ZrBe2 [P6/mmm, #191] | r²SCAN + SOC (remark: not checked against measurements; the lattice has imaginary phonons at 295 K in one or more functionals) | a-axis ρ₀λ figure of merit in the constant-mean-free-path approximation 12.5 ×10⁻¹⁶ Ω m² | ρ₀λ product along c (constant mean free path approximation) 6.81 ×10⁻¹⁶ Ω m² | ρλ averaged over directions at constant λ 9.77 ×10⁻¹⁶ Ω m²
bare α-Al2O3 surface with (0001) orientation, reaction MoF6 → MoF5* + F* (dissociative adsorption), 1.37 nm² cell | r²SCAN+rVV10 (remark: not checked against measurements; other bonds change too) | reaction energy relative to the separated reactants -4.38 eV
gas-phase ion-pair formation e⁻ + AlMe3(NCMe) → AlMe2(NCMe)⁺ + CH3⁻ + e⁻, NCMe: acetonitrile | CCSD(T)//ωB97X-D3(BJ) (remark: not checked against measurements) | thermodynamic energy threshold E_thr at 0 K 8.19 eV
CH3CH2I(a) → C2H5(a) + I(a) on the Ni(111) facet | r²SCAN+rVV10//rev-vdW-DF2 (remark: not checked against measurements) | surface reaction energy ΔE, each adsorbate in its own cell -1.47 eV
monoclinic ZrO2(001)/amorphous SiO2 stack, Si atom (bonded to 4 O at 1.61 to 1.65 Å; 6.7 Å into the amorphous SiO2 from the interface) in a stack | HSE06 ΔSCF (remark: atoms' shifts narrowly missed their lab check; one small model of the interface; the frozen core made Si's shifts 12% too large in test molecules) | silicon 2p binding energy minus its average over the interior of the amorphous SiO2 layer 0.07 eV
β-silicon nitride, Ti-for-Si substitution (TiSi) | hybrid DFT (HSE06) (remark: less sure for a partly filled d or f shell; the host's gap may be too narrow; this method missed its lab check) | ε(0/-) − Ev 3.58 eV | Ec − ε(0/-) 2.19 eV
monoclinic hafnia, Na-for-Hf substitution (NaHf), net spin 0 μB at charge -1 and 1 μB at charge -2 | hybrid DFT (HSE06) (remark: one charge is never the lowest (negative U)) | ΔQ (-1/-2) 7.09 amu^½ Å | largest single-atom relaxation between charge states -1 and -2 1.52 Å
bare Si(100), with buckled dimers (p(2×2)), F atom (bonded to C; one of 6 alike) of intact adsorbed hexafluoroacetylacetone (enol), coverage 0.85 per nm² | HSE06 ΔSCF on r²SCAN+rVV10 geometries (remark: not checked against measurements) | F 1s XPS chemical shift from F in the 1.34 Å F–C bond of gas-phase hexafluoroacetylacetone (Hhfac) -1.42 eV